Computed values

| Crystal | Space group | Theory | Computed minimum direct energy gap [eV] |
|---|---|---|---|
| Tl3PaPu3S8 | R-3m | HSE06 hybrid DFT | 1.81 |